{"compound": "βII-Li₃VO₄", "system": "+0.75% biaxial strain in the (001) plane", "method": "DFT (PBEsol)", "lowest optical phonon at the zone centre (negative if imaginary) [cm⁻¹]": 142.2, "mean electronic relative permittivity": 3.241, "long-wavelength refractive index (mean over directions)": 1.800}